Formula, Symmetry, System, Method, Remark, Result
the reaction Rh(CH2CHCH2)(CO)2* + H* → Rh(CO)2* + CH3CHCH2* on Rh(100), -, -, RPBE//rev-vdW-DF2, "the saddle is only one stage's, and another may be higher; DFT didn't follow the whole path", transition-state energy relative to the separately adsorbed reactants 0.69 eV
antipolar Pbca HfO₂ (010) slab in vacuum (6 cation layers), -, "2 O removed from each face of the 50 Å² slab cell with 2 F added for each one, indexed using cell edges of 10.0, 5.2 and 5.0 Å", r2SCAN+rVV10, not checked against measurements, "mean Bader charge of the cations in cation layer 1, counted inward from the surface and averaged over the two faces 2.68 e; mean Bader charge of the cations in cation layer 2, counted inward from the surface and averaged over the two faces 2.66 e; mean Bader charge of the cations in cation layer 3, counted inward from the surface and averaged over the two faces 2.66 e"
"elementary step Pt(CH₃)₂(CO)₂* → Pt(CH₂)(CH₃)(CO)₂* + H* on the I-precovered (5.7 per nm²) Si-terminated PtSi(011) surface, axes b < a < c", -, A = 1.58 nm², rev-vdW-DF2, the surface itself rearranges, carbon-hydrogen distance in the activated complex (bond being broken) 1.28 angstrom; modulus of the imaginary harmonic frequency of the transition structure on a rigid slab 678 cm⁻¹; q_Bader(ads) at the TS -0.29 e; change in forward activation energy on including zero-point energy -0.18 eV
the third transition state in the aqueous cleavage of the Hf-O bond of Hf(OH)3-OHf(OH)3 (a cluster model of HfO2) by two HF, -, "3 further explicit waters, etchant at 1 mol/L, its parts already together, a path on which the metal first binds the new group; at this point: 2 H transfers", B3LYP-D4/C-PCM, -, absolute value of the imaginary frequency 704 cm⁻¹
hydroxylated bixbyite In₂O₃(111) surface with 3.4 bridging OH groups per nm², -, "adsorbed product of the step O-H* + SiH(NMe2)3 → O-SiH(NMe2)2* + HNMe2, surface coverage 0.56 nm⁻²", r2SCAN on r2SCAN+rVV10 geometries, the product may have lower forms, ΔE_vac (adsorbate-covered minus adsorbate-free surface) -0.19 eV
"Se-substituted BAs (F-43m, 1.56% Se occupancy on the As site, 5.7×10²⁰ cm⁻³)", -, "neutral dopants in a periodic supercell, undoped r2SCAN lattice parameters, without SOC", HSE06 on r2SCAN geometries, not checked against measurements, "Fermi-surface band velocity as a fraction of the undoped band's, corrected for folding by the dopant superlattice 0.97; retained spectral weight (unfolded band, Fermi surface) 81 %; Se character of the band at the Fermi surface 5.5 %; fraction of the band on the replaced host atom prior to doping, at the Fermi surface 0.9 %"
wurtzite ZnO, P63mc, "In on Zn's site next to a vacancy of O, net spin 1 μB at charge +2 and 0 μB at charge +1", DD-r2SCAN + one-dimensional multiphonon theory with HSE06 coupling, "one charge is never the lowest (negative U); the pair isn't bound at some charges; from an extrapolated curve; such values missed their lab check badly, and real capture can be far faster", "direct NMP hole capture cross section, 300 K, charge state +1 9.2e-19 cm²"
amorphous Ga-Zn-O with Ga:Zn = 5:1, -, "O atom (bonded to 3 Ga and 1 Zn at 1.94 to 2.04 Å), pristine structure from quench run 8", r2SCAN with semicore states, such values missed their lab check; a learned potential made the glass, C_Q(¹⁷O) 1.64 MHz
"iPrOH adsorbed on GaN(0001), with NH2 on three in four of the top Ga atoms and NH3 on the rest", -, "adsorbed without dissociation, 0.95/nm²", rev-vdW-DF2//r2SCAN+rVV10, not checked against measurements; the slab has an unscreened polarization field, binding energy to the surface (negative if bound) -0.44 eV
S on the Cu site at the (112)[11̄0] symmetric tilt grain boundary of θ-CuAl₂, -, 1.21 solutes per nm² of boundary, r2SCAN + Landauer transport, this method missed its lab check on pure metals' clean boundaries; may include another fault beside the boundary; a lower structure may exist; may not be converged, "excess specific resistance relative to the clean boundary 0.224 fΩ m²; specific resistance (resistance × area) 0.812 fΩ m²; R̄ 44.7 %; area-normalised Landauer conductance, G/A 0.5501 ×10¹⁵ S/m²"
MoP, P-6m2, "Mn migration by the vacancy mechanism, on P's site, paired with a vacancy of P, rich limits set by the pure elements or spontaneous vacancies, ignoring other compounds", PBEsol on r2SCAN geometries, the same calculation in r2SCAN missed its lab check; an upper bound; diffusion in real samples may be far faster, diffusion activation energy at the equilibrium vacancy concentration under Mo-rich conditions 3.48 eV; diffusion activation energy at the equilibrium vacancy concentration under P-rich conditions 5.01 eV
SiH₄* decomposition to SiH₃* and H* on the (101̄5) face of ruthenium carrying 1.8 acetylacetonate groups per square nanometer, -, "1.69 nm² cell, acac: acetylacetonate", harmonic transition-state theory on RPBE//rev-vdW-DF2, -, "log10 of the reverse rate constant in s⁻¹ at 300 °C, per site at unit coverages 11.7; log10(sr) at 300 °C, with sr the reactive sticking coefficient without blocking by the layer 0.0"
MoN, Pnma, "Clᵢ center, Cl_N plus the kicked-out N atom, p_HCl = p_H₂ = 1 bar, competing compounds not considered", PBEsol on rescaled r2SCAN geometries, "not checked against measurements; the defect's cell may have distorted, which slightly raises its energy; the small cell strains the interstitial, raising its energy", "log₁₀ ceq (dissolved Cl atoms per host atom, T = 100 °C) -97.3; log₁₀ ceq (dissolved Cl atoms per host atom, T = 400 °C) -56.4; log₁₀ ceq (dissolved Cl atoms per host atom, T = 800 °C) -37.3"
shorted metal-ferroelectric-metal structure of Pca2_1 Hf₀.₅Zr₀.₅O₂(111) with Ru(0001) as top and bottom electrodes, -, "6 cation planes thick, ordered alloy, hcp Ru strained to the oxide's in-plane lattice, abrupt single-domain model, P relative to fluorite (cubic), top Ru electrode with its interface plane replaced by W, P toward the top interface", HSE06 band edges on the r2SCAN+rVV10 line-up, this method missed its lab check; the film became distorted at an interface, electron barrier height for polarization directed away from the interface 2.17 eV; Φn (P pointing toward the interface) 1.67 eV; hole barrier height for polarization directed away from the interface 3.57 eV; p-type SBH (polarization into the interface) 4.08 eV
hydrolytic cleavage of the titanium–oxygen bond of the TiO₂ model compound TiF₃-OTi(OH)₃ by H2O in an aqueous medium, -, "microsolvated by 3 additional waters, hydrolysis in pure water", ωB97M-V/C-PCM//B3LYP-D4, "this method missed its lab check; includes the metal's uptake of water; the metal may hold too few waters; forms with a further bridge, which can be much lower, were left out", ΔG(separated reactants → reactant complex) at 25 °C -66.8 kJ/mol; activation free energy ΔG‡ for breaking the Ti-O bond at 25 °C (referenced to infinitely separated reactants) -13.6 kJ/mol; ΔG of the product complex vs. separated reactants (25 °C) -29.3 kJ/mol
shorted metal-ferroelectric-metal structure of Pca2_1 HfO₂(111) with Ru(0001) as top and bottom electrodes, -, "8 cation planes thick, hcp Ru strained to fit the film, abrupt single-domain model, polarization counted from cubic fluorite, at the interface that the polarization points toward", r2SCAN+rVV10, not checked against measurements, number of contacts per unit area between film O and electrode Ru atoms 6.7 per nm²; minimum distance between O in the film and Ru in the electrode 2.05 angstrom; interatomic distance averaged over O(film)···Ru(electrode) contacts 2.10 angstrom; number of contacts per unit area between film Hf and electrode Ru atoms 31.2 per nm²; minimum distance between Hf in the film and Ru in the electrode 2.96 angstrom; interatomic distance averaged over Hf(film)···Ru(electrode) contacts 3.35 angstrom
amorphous In-Ga-Zn oxide (In:Ga:Zn = 1:2:1), -, "O atom (bonded to 1 In and 2 Ga; 3.06 Å from the defect) at interstitial H (charge -1; as H on metal; nearest metals Ga at 1.5 Å, Ga at 2.6 Å, Ga at 2.8 Å, Ga at 3.4 Å and Zn at 3.4 Å)", HSE06 on r2SCAN geometries, such values missed their lab check; a learned potential made the glass; usually not the lowest form at this charge; includes a lasting rearrangement of the glass, C_Q(¹⁷O) 5.33 MHz
ZrC, Fm3̄m, "Pt diffusion by exchange with a vacancy, Zr sublattice, paired with V_Zr, rich limits at the elemental references or the onset of spontaneous vacancy formation, other compounds not considered", optB86b-vdW on r2SCAN geometries, the same calculation in r2SCAN missed its lab check; a lower path may be missing; diffusion in real samples may be far faster, diffusion activation energy at the equilibrium vacancy concentration under Zr-rich conditions 10.60 eV; diffusion activation energy at the equilibrium vacancy concentration under C-rich conditions 9.42 eV
interstitial H in amorphous In-Hf-O with an In/Hf atomic ratio of 5/1, -, averaged across samples, r2SCAN, a learned potential made the glass; not checked against measurements; the RPA puts such levels lower in energy, conduction band minimum minus the (+1/-1) transition level from the lowest formation energy over sites in each charge state (only the hydride included for -1) -1.09 eV
ordered Sc₀.₁₂₅Al₀.₈₇₅N, Cm, "substitutional vanadium on the Sc site, ordered alloy", r2SCAN, -, "shortest V–N separation, defect charge +1 1.88 angstrom; distance of the V atom from the lattice site, charge +1 0.02 angstrom; shortest V–N separation, defect charge -1 2.02 angstrom; distance of the V atom from the lattice site, charge -1 0.10 angstrom"
amorphous Ga-Zn oxide (Ga:Zn = 1:2), -, "O atom (bonded to 1 Ga and 3 Zn; 3.23 Å from the defect) at an O vacancy (charge +2; the missing O was bonded to 1 Ga and 3 Zn; nearest metals Zn at 2.3 Å, Zn at 2.8 Å, Zn at 3.3 Å, Zn at 3.3 Å and Zn at 3.6 Å)", r2SCAN, such values missed their lab check; a learned potential made the glass; includes a lasting rearrangement of the glass, C_Q(¹⁷O) 2.64 MHz; η (EFG) 0.51
β-Ga₂O₃, C2/m, "Rh_{Ga} center, neutral defects on octahedrally coordinated Ga sites at 1×10²⁰ cm⁻³, orientation-averaged", r2SCAN + T-matrix and Boltzmann transport, "this method missed its lab check; probably a little high, from the phonon mesh", relative reduction in κph (300 K) 3.5 %; added lattice thermal resistivity Δ(1/κL) at 300 K 2.0 m K/kW
rutile TiO2, P42/mnm, "Ru on Ti's site, charge +3, spin 1/2, about Cs symmetry, nucleus: Ti with 6 O at 1.84 to 2.11 Å, 3.09 Å from the atom with the most spin, mean of 2 alike", HSE06, hardly checked against measurements for such a metal, isotropic part of the ⁴⁷Ti hyperfine tensor -9.78 MHz; A_dip(⁴⁷Ti) (A∥ = A_iso + 2A_dip) -1.72 MHz
"Sn-substituted AlAs (F-43m, 3.12% Sn occupancy on the Al site, 6.8×10²⁰ cm⁻³)", -, "neutral dopants in a periodic supercell, undoped r2SCAN lattice parameters, without SOC", HSE06 on r2SCAN geometries, "not checked against measurements; unreliable, as the coarse k-mesh may polarize the carriers falsely; its carriers are neither clearly free nor bound", valence band edge spin splitting (minority minus majority) 0.010 eV; exchange splitting of the conduction band minimum (minority minus majority spin) 0.047 eV
"O-covered Ir(111) (0.25 ML, fcc sites, 2×2)", -, "Ga atom (bonded to 3 Cl, and to O of the surface) of intact adsorbed GaCl3, surface coverage 0.98 nm⁻²", r2SCAN on r2SCAN+rVV10 geometries, "at best metastable, as a reacted form is lower", "Q_Bader of Ga (ground state) 1.66 e; net Bader charge of the core-ionized gallium atom, core-hole charge included 1.89 e; Bader electron gain ΔN of the adsorbate in response to core ionization (overestimates the transferred charge) 0.56"
ordered GeSe₀.₇₅S₀.₂₅, P1̄, "N_{Se} center, ordered-alloy cell, site 2i, Ge coordination number 3, mean interatomic distance to these Ge atoms 2.56 Å", HSE06, a lower state may be missing; a further charge may be stable; not checked against measurements, upper limit of the stable charge-state range 0.00 e; lowest charge state that is stable -1 e
missing Si atom close to the SiO₂/Si(111) heterointerface, -, "1.9 Å from interface 1 into the Si, bonded to 4 Si atoms", HISS, one site in one model; a nearby site is lower; a lower state of another sort isn't counted; the carrier is trapped on other atoms nearby; the same calculation in HSE06 missed its lab check, effective Hubbard correlation energy U of the defect at charge -1 0.09 eV
SiH3Cl adsorbed on Si-terminated NiSi2(111) precovered with 1.7 PF3 per nm², -, 1.15 nm² cell, RPBE//rev-vdW-DF2, the same calculation in rev-vdW-DF2 missed its lab check on clean surfaces, ΔE_ads (negative for stable adsorption) 0.17 eV; adsorption energy difference from the bare surface (positive if weaker) 0.02 eV
surface-bound F atom on Al-terminated NiAl(100), -, -, rev-vdW-DF2, this method missed its lab check on binding energies, "harmonic-oscillator adsorption free energy at 10 Pa, 200 °C -5.04 eV; harmonic-oscillator adsorption free energy at 10 Pa, 300 °C -4.84 eV; harmonic-oscillator adsorption free energy at 10 Pa, 400 °C -4.64 eV"
amorphous In-Ga-O with In:Ga = 1:2, -, "Ga atom (bonded to 5 O; to 6 O without the defect; 3.88 Å from the defect) at an O vacancy (charge +2; the missing O was bonded to 2 In and 1 Ga; nearest metals In at 1.6 Å, Ga at 2.6 Å, In at 2.6 Å, Ga at 3.1 Å and Ga at 3.6 Å)", LAK on r2SCAN geometries, such values missed their lab check; a learned potential made the glass; includes a lasting rearrangement of the glass, C_Q(⁷¹Ga) 10.2 MHz
amorphous indium gallium zinc oxide with an atomic ratio of In:Ga:Zn = 3:2:1, -, "O atom (bonded to 1 In and 2 Ga; 2.62 Å from the defect) at an O vacancy holding one H (charge +1; as H on metal; the missing O was bonded to 3 In and 1 Ga; nearest metals In at 2.1 Å, In at 2.3 Å, In at 2.3 Å, Ga at 2.4 Å and Ga at 3.7 Å)", LAK on r2SCAN geometries, such values missed their lab check; a learned potential made the glass, C_Q(¹⁷O) 4.82 MHz
Q³ α-cristobalite SiO₂(101) surface (4.9 SiOH nm⁻²), -, "band of the Si-O stretch of O bonded to Ru and Si (one mode per cell) at the reacting site before the step O-Ru(C5H5)(CO)2* + H2O → O-Ru(OH)(CO)2* + CpH (earlier: RuCpEt(CO)2 binds at O-H and loses Et as C2H6), simulation cell of 1.6 nm²", rev-vdW-DF2, such values missed their lab check in r2SCAN+rVV10, harmonic vibrational frequency 962 cm⁻¹